Calculated properties

Crystal  Space group  Method  Remark  Excess enthalpy over a mechanical mixture of Pm3̄m NaTaO₃ and Pm3̄m NaTaS₃ [meV per atom]
NaTaS2O  P4/mmm  LDA  doubtful: the cell and its end members may not have kept one structure  -33.09